Calculations on YAl2CNO [R-3m] with MACE-MPA-0+D3(BJ) (machine-learned potential) yield a Hill shear modulus of 108.8 GPa, an E_VRH of 266.7 GPa, a c11 of 313.9 GPa, a c12 of 111.4 GPa, a c13 of 80.06 GPa and a c33 of 290.6 GPa.

With SevenNet-l3i5 (machine-learned potential), we obtain for Zr2ZnAl [P4/mmm] (remark: doubtful: it relaxed to a cell whose proportions differ from the given one's by over 8%) a Hill shear modulus of 30.22 GPa, an E_VRH of 82.53 GPa, a c11 of 129.5 GPa, a c12 of 94.95 GPa, a c13 of 93.82 GPa and a c33 of 105.4 GPa.

Calculations on V2MoSn [Ama2] with SevenNet-0 (machine-learned potential) yield a Hill shear modulus of 54.32 GPa, an E_VRH of 148.0 GPa, a Poisson's ratio (Voigt–Reuss–Hill average) of 0.362, a longitudinal wave velocity of the polycrystalline aggregate of 5.497 km s⁻¹, a shear sound speed (polycrystalline) of 2.554 km s⁻¹ and an elastic Debye temperature θD of 341.4 K.

Calculations on NbMoCo8Al2 [P3m1] with SevenNet-l3i5 (machine-learned potential) yield a Hill shear modulus of 52.71 GPa, an E_VRH of 144.1 GPa, a c11 of 286.1 GPa, a c12 of 139.1 GPa, a c13 of 127.2 GPa and a c33 of 272.9 GPa.

Calculations on Au2Ag6Sb [Immm] with PET-OMAD-S (machine-learned potential) yield a Hill shear modulus of 27.89 GPa, an E_VRH of 77.19 GPa, a Poisson's ratio (Voigt–Reuss–Hill average) of 0.384, a longitudinal wave velocity of the polycrystalline aggregate of 3.482 km s⁻¹, a shear sound speed (polycrystalline) of 1.513 km s⁻¹ and an elastic Debye temperature θD of 195.6 K.

Calculations on Co4RhNi [P-6m2] with PET-OMat-S (machine-learned potential) yield a Hill shear modulus of 102.2 GPa, an E_VRH of 255.0 GPa, a c11 of 318.8 GPa, a c12 of 106.7 GPa, a c13 of 79.95 GPa and a c33 of 348.6 GPa.

With MEAM (force field), we obtain for MnFe3 [P2/m] a Hill shear modulus of 80.10 GPa, an E_VRH of 205.9 GPa, a Poisson's ratio (Voigt–Reuss–Hill average) of 0.285, a longitudinal wave velocity of the polycrystalline aggregate of 5.853 km s⁻¹, a shear sound speed (polycrystalline) of 3.207 km s⁻¹ and an elastic Debye temperature θD of 466.8 K.

With rev-vdW-DF2, we obtain for Al2TeS4 [C2/m] (in the In2TeS4 lattice) a Hill shear modulus of 10.55 GPa, an E_VRH of 23.12 GPa and a Poisson's ratio (Voigt–Reuss–Hill average) of 0.095.

Calculations on Hf3Cr2C2N3 [R3m] with MACE-MPA-0 (machine-learned potential) yield a Hill shear modulus of 149.4 GPa, an E_VRH of 370.1 GPa, a c11 of 448.3 GPa, a c12 of 160.9 GPa, a c13 of 128.7 GPa and a c33 of 397.1 GPa.

With GGA-PBEsol, we obtain for TlAlPo2 [I4/mcm] a Hill shear modulus of 15.47 GPa, an E_VRH of 39.26 GPa, a c11 of 38.86 GPa, a c12 of 19.91 GPa, a c13 of 19.55 GPa and a c33 of 64.88 GPa.

Calculations on Pb6SnS3Se4 [Cm] with MACE-MPA-0 (machine-learned potential) yield a Hill shear modulus of 20.07 GPa, an E_VRH of 51.92 GPa, a Poisson's ratio (Voigt–Reuss–Hill average) of 0.293, a longitudinal wave velocity of the polycrystalline aggregate of 3.058 km s⁻¹, a shear sound speed (polycrystalline) of 1.654 km s⁻¹ and an elastic Debye temperature θD of 179.5 K.

Calculations on PoSe2 [R-3m] with rev-vdW-DF2 yield a Hill shear modulus of 15.31 GPa, an E_VRH of 39.07 GPa, a c11 of 70.62 GPa, a c12 of 21.83 GPa and a c13 of 16.19 GPa.

With MACE-MPA-0 (machine-learned potential), we obtain for Al2CuAgO4 [P-6m2] a Hill shear modulus of 72.21 GPa, an E_VRH of 188.9 GPa, a c11 of 278.9 GPa, a c12 of 88.02 GPa, a c13 of 77.45 GPa and a c33 of 463.4 GPa.

Calculations on Li3VO4 [I-43m] with r²SCAN yield a Hill shear modulus of 73.34 GPa, an E_VRH of 177.0 GPa, a c11 of 161.3 GPa, a c12 of 70.39 GPa and a c44 of 101.0 GPa.

With PET-OMat-S+D3(BJ) (machine-learned potential), we obtain for MgIn2S4 [R-3m] a Hill shear modulus of 16.78 GPa, an E_VRH of 44.11 GPa, a c11 of 82.24 GPa, a c12 of 37.88 GPa, a c13 of 18.31 GPa and a c33 of 56.17 GPa.

With MACE-MPA-0 (machine-learned potential), we obtain for CrPt4 [I4/m] (remark: not the ground state) a Hill shear modulus of 83.97 GPa, an E_VRH of 224.4 GPa, a c11 of 331.5 GPa, a c12 of 172.0 GPa, a c13 of 188.9 GPa and a c33 of 290.4 GPa.

With PET-OMat-S (machine-learned potential), we obtain for BiVF6 [Fm-3m] a Hill shear modulus of 30.69 GPa, an E_VRH of 81.76 GPa, a c11 of 206.9 GPa, a c12 of 18.26 GPa, a c44 of 11.02 GPa and a Poisson's ratio (Voigt–Reuss–Hill average) of 0.332.

Calculations on Ir3Pt4 [Imm2] with SevenNet-0 (machine-learned potential) yield a Hill shear modulus of 54.06 GPa, an E_VRH of 151.9 GPa, a Poisson's ratio (Voigt–Reuss–Hill average) of 0.405, a longitudinal wave velocity of the polycrystalline aggregate of 4.009 km s⁻¹, a shear sound speed (polycrystalline) of 1.601 km s⁻¹ and an elastic Debye temperature θD of 217.7 K.

Calculations on HgInPS [R3m] with PET-OMat-S (machine-learned potential) yield a Hill shear modulus of 24.23 GPa, an E_VRH of 62.96 GPa, a c11 of 86.26 GPa, a c12 of 32.32 GPa, a c13 of 32.34 GPa and a c33 of 105.1 GPa.

Calculations on Ca2AuGe2 [C2/m] with MACE-MPA-0 (machine-learned potential) yield a Hill shear modulus of 31.01 GPa, an E_VRH of 78.34 GPa, a Poisson's ratio (Voigt–Reuss–Hill average) of 0.263, a longitudinal wave velocity of the polycrystalline aggregate of 3.993 km s⁻¹, a shear sound speed (polycrystalline) of 2.264 km s⁻¹ and an elastic Debye temperature θD of 262.9 K.

Calculations on SrNiTeO6 [P312] with MACE-MPA-0+D3(BJ) (machine-learned potential) yield a Hill shear modulus of 43.43 GPa, an E_VRH of 113.9 GPa, a c11 of 199.9 GPa, a c12 of 95.20 GPa, a c13 of 51.46 GPa and a c33 of 138.9 GPa.

Calculations on Pt2AgCu4 [R3m] with SevenNet-0 (machine-learned potential) yield a Hill shear modulus of 41.93 GPa, an E_VRH of 115.6 GPa, a c11 of 261.2 GPa, a c12 of 154.3 GPa, a c13 of 102.5 GPa and a c33 of 209.9 GPa.

With EAM (force field), we obtain for Co4PtCu [P-6] a Hill shear modulus of 60.85 GPa, an E_VRH of 165.1 GPa, a c11 of 256.9 GPa, a c12 of 165.3 GPa, a c13 of 133.9 GPa and a c33 of 349.2 GPa.

Calculations on HfZr2In [P4/mmm] with PET-OMat-S (machine-learned potential) yield a Hill shear modulus of 50.27 GPa, an E_VRH of 127.7 GPa, a c11 of 139.9 GPa, a c12 of 69.77 GPa, a c13 of 69.26 GPa and a c33 of 137.8 GPa.

Calculations on Zr2InB [R-3m] with MACE-MPA-0 (machine-learned potential) yield a Hill shear modulus of 29.55 GPa, an E_VRH of 78.10 GPa, a c11 of 125.5 GPa, a c12 of 54.90 GPa, a c13 of 44.97 GPa and a c33 of 117.5 GPa.

Calculations on Rb3CsAg2Bi2 [Pm] with GGA-PBEsol yield a Hill shear modulus of 6.33 GPa, an E_VRH of 16.65 GPa, a Poisson's ratio (Voigt–Reuss–Hill average) of 0.316, a longitudinal wave velocity of the polycrystalline aggregate of 2.085 km s⁻¹ and a shear sound speed (polycrystalline) of 1.082 km s⁻¹.

Calculations on Pb7SnSe8 [Fm-3m] with MACE-MPA-0 (machine-learned potential) yield a Hill shear modulus of 21.62 GPa, an E_VRH of 55.74 GPa, a c11 of 98.52 GPa, a c12 of 16.70 GPa, a c44 of 13.70 GPa and a Poisson's ratio (Voigt–Reuss–Hill average) of 0.289.

Calculations on In4Al2NAs5 [P3m1] with GGA-PBEsol yield a Hill shear modulus of 27.39 GPa, an E_VRH of 72.14 GPa, a c11 of 100.4 GPa, a c12 of 47.88 GPa, a c13 of 40.86 GPa and a c33 of 132.8 GPa.

With SevenNet-l3i5 (machine-learned potential), we obtain for Nb2AlMo [Fm-3m] a Hill shear modulus of 12.55 GPa, an E_VRH of 36.83 GPa, a c11 of 204.5 GPa, a c12 of 182.9 GPa, a c44 of 13.83 GPa and a Poisson's ratio (Voigt–Reuss–Hill average) of 0.468.

Calculations on Li2S [Pnma] with PBEsol+D3(BJ) yield a Hill shear modulus of 30.86 GPa, an E_VRH of 76.78 GPa, an energy relative to the Fm-3m phase of 24.29 meV atom⁻¹, a Poisson's ratio (Voigt–Reuss–Hill average) of 0.244 and a longitudinal wave velocity of the polycrystalline aggregate of 6.936 km s⁻¹.

Calculations on ordered Sr0.25Ca0.75O3 [C2] with SevenNet-l3i5 (machine-learned potential) yield a Hill shear modulus of 23.27 GPa, an E_VRH of 62.57 GPa, a Poisson's ratio (Voigt–Reuss–Hill average) of 0.345, a longitudinal wave velocity of the polycrystalline aggregate of 5.656 km s⁻¹, a shear sound speed (polycrystalline) of 2.753 km s⁻¹ and an elastic Debye temperature θD of 386.6 K.

With GGA-PBEsol, we obtain for Pb4ZnSeTe4 [I4/mmm] a Hill shear modulus of 22.35 GPa, an E_VRH of 56.55 GPa, a c11 of 68.62 GPa, a c12 of 41.36 GPa and a c13 of 7.18 GPa.